First-principles data

With RPBE on rescaled rev-vdW-DF2 geometries, we obtain for Rh_Ru in Ru(101̄0) (site depth 0.7 Å) (remark: the same calculation in rev-vdW-DF2 missed its lab check on pure metals) a formation energy of substitutional Rh on the Ru site (referenced to the elemental solids) of -0.16 eV and an energy of segregation from the corresponding site 4.6 Å deep to this site (negative if favorable) of -0.10 eV.